Calculated properties

optB86b-vdW on r²SCAN geometries gives vacancy-assisted manganese migration in WC (tungsten carbide) in P-6m2, No. 187 (on W's site, paired with a vacancy of W, rich limits set by the pure elements or spontaneous vacancies, ignoring other compounds) (remark: the same calculation in r2SCAN missed its lab check; diffusion in real samples may be far faster) an activation energy of diffusion with equilibrium vacancies (W-rich) of 10.27 eV and an activation energy of diffusion with equilibrium vacancies (C-rich) of 9.78 eV. HSE predicts that a Hf atom (bonded to 5 O at 2.01 to 2.26 Å; 2.0 Å from the defect's centre; 2.1 Å into the amorphous HfO2 from the interface) at an O vacancy (charge +1; spin moment 1 μB; 3.1 Å into the amorphous HfO2 from the interface) in a stack of amorphous HfO2 on amorphous Al2O3 (remark: one small model of the interface) has an intrinsic-atomic-orbital (IAO) charge of Hf (ground state) of 1.38 e.